| Formula | System | Theory | Remark | F binding energy relative to interstitial F 5.0 Å into a-InGaZnO4, positive if bound, E_F at the CBM of a-InGaZnO4 [eV] |
|---|---|---|---|---|
| Al on Ga's site with added F near the interface of amorphous HfO2 on amorphous InGaZnO4 | 1.0 Å into the amorphous InGaZnO4 from interface 1 | DFT (r2SCAN) | one site in one model; not checked against measurements | -0.27 |